Ag3AsS4 (I-42m), (100) surface, 11.3 Å film by r²SCAN -> electron affinity (EA) 4.94 eV